Simulation summary

rev-vdW-DF2//r2SCAN+rVV10 gives the ligand transfer F* + BCl3 → Cl* + BFCl2, which hands Cl to a top Al atom (originally bonded to 5 F) on surface site with coordination number 5 on α-AlF3(01-12) (1.92 nm² surface cell) (remark: r2SCAN+rVV10 missed its lab check on barriers; a lower path may exist; the ligand ends on another atom; the saddle may be that of another motion) an overall barrier (largest rise from any state to a later one, desorption included) of 0.60 eV.
PBEsol predicts that the band of the antisymmetric Si-O stretch of O bonded to C and Si (mixed with the skeletal bend at Si bonded to C and three O; one mode per cell) at the reacting site after the step O-H* + SiPh(OMe)3 → O-SiPh(OMe)2* + MeOH on α-cristobalite SiO2(101) slab bearing 4.9 single silanols (≡Si-OH) per square nanometer of surface (cell area 1.6 nm²) (remark: the product may have lower forms) has a mean length of the stretching bonds of 1.651 Å.
rev-vdW-DF2 predicts that SiHCl(ads) → SiCl(ads) + H(ads) on Si-terminated Mo3Si(110) has a Si-H distance in the transition state (breaking bond) of 2.40 Å, a magnitude of the transition state's imaginary frequency (rigid slab) of 450 cm-1, a net Bader charge on the adsorbate in the transition state of -0.38 e and a zero-point correction to the forward barrier of -0.06 eV.
HSE06 gives an O atom (bonded to 1 Si at 1.60 Å and 1 In at 2.07 Å with an angle of 131°; 5.4 Å from the defect's centre; 0.1 Å into the amorphous InGaZnO4 from the interface) at an O vacancy with added N (charge -1; 0.9 Å into the amorphous InGaZnO4 from the interface) in a stack of amorphous SiO2 on amorphous InGaZnO4 (remark: one small model of the interface) an intrinsic-atomic-orbital (IAO) charge of O (ground state) of -0.90 e.
PBE0-D3(BJ)//ωB97X-D3(BJ) predicts that the gas-phase dissociation 1-C4F8 → CF2CFCF2CF2 + F (parent molecule: octafluoro-1-butene) (remark: not checked against measurements) has a bond dissociation energy at 0 K of 5.17 eV.
transition-state theory on HSE06-D3(BJ)//r2SCAN+rVV10 gives the reaction BCl3 → BCl2* + Cl* on amorphous HfO2 with 6.7×10¹⁴ OH/cm² (1.19 nm² slab cell, gas phase at 10 Pa) (remark: r2SCAN+rVV10 missed its lab check on sticking probabilities; includes a surface proton's move; one patch of a glass that a learned potential made; other bonds change too) a log10 of the rate constant of the reaction from the adsorbed state in s⁻¹ (250 °C) of 11.5.
RPBE//rev-vdW-DF2 gives CH3CH(a) → CH3C(a) + H(a) on RhAl(110)-Al/Rh an activation barrier from the adsorbed reactant of 0.65 eV.
B3LYP-D4/C-PCM with no outer waters predicts that [ScF2(H2O)4]+ in water (octahedral, S = 0) has a bond length from Sc to F of 1.914 Å, a shortest bond length from Sc to water of 2.187 Å and a longest bond length from Sc to water of 2.240 Å.
RPBE gives substitutional Sn in hcp cobalt (remark: this method missed its lab check) a relaxation volume of 9.0 Å³, a slope of the formation energy with tensile biaxial strain in the (001) plane of -147 meV/% and a slope of the formation energy with tensile strain under uniaxial stress along [100] of -42 meV/%.
B2GP-PLYP-D3(BJ)//ωB97X-D3(BJ) gives gaseous ReO2H (name: hydridodioxorhenium) (remark: not checked against measurements; the double hybrid and the other functionals disagree; a ground state's spin is unsure; spin-contaminated) a vertical ionization energy of 11.22 eV.
r2SCAN+rVV10 predicts that SnS-structured monolayer SnTe (at -2% strain along the zigzag axis with the other axis held, in a form with no polar shift, on the polar form's lattice) (remark: not checked against measurements) has an energy relative to the polar form of 10.94 meV per 4-atom cell.
RPBE gives interstitial oxygen at an asymmetric 77° grain boundary in hexagonal close-packed ruthenium, boundary planes (9 -5 -4 -3)/(-3 8 -5 -7) (MLIP stability rank 10/116 (rank 1 most stable), solute coverage 1.09 atoms/nm²) (remark: not checked against measurements) a segregation energy from its most stable site in bulk Ru (negative if bound) of -1.84 eV.